DFT results

crystal; system; method; remark; NQCC C_Q for ¹⁷O [MHz]
a-InGaZnO4; "O atom (bonded to 3 In and 1 Ga; 2.99 Å from the defect) at interstitial H (charge -1; as H on metal; nearest metals Zn at 1.6 Å, Zn at 1.8 Å, Ga at 2.6 Å, Zn at 2.7 Å and In at 3.2 Å)"; HSE06 on r2SCAN geometries; "such values missed their lab check; a learned potential made the glass; usually not the lowest form at this charge"; -2.71